{"compound": "Fe_3 cluster on the hydroxylated (-111) surface of monoclinic HfO2 with 2.3 nm⁻² terminal OH and 2.3 nm⁻² bridging OH", "system": "lowest flat-lying form", "method": "r2SCAN+rVV10", "minimum Fe–Fe distance within the cluster [Å]": 2.24, "shortest distance to a surface O atom [Å]": 1.96, "total Bader charge of the cluster [e]": 0.54, "cluster net spin magnetic moment from Hirshfeld analysis [μ_B]": 8.5, "metal–support adhesion energy of the whole cluster, with the free cluster held in its adsorbed shape (positive if bound) [eV]": 3.94}